Calculated properties

Formula; Space group; System; Theory; Remark; Formation energy [eV]
intermetallic Mg₅Pd₄In₄; P1̄; neutral v_Mg defect (site 1 of 2), pure-element reservoirs, 26-atom supercell; PET-OMAD-S (machine-learned potential); doubtful: it relaxed to a cell whose proportions differ from the given one's by over 8%; 1.44
ordered Hf₀.₅Zr₀.₅Zn; P4/mmm; neutral Cᵢ defect, pure-element reservoirs, 32-atom supercell; TM; doubtful: it includes the strain energy of another functional's geometry; 0.14